InS, free-standing 2D crystal by r²SCAN -> electron band mass 0.38 m0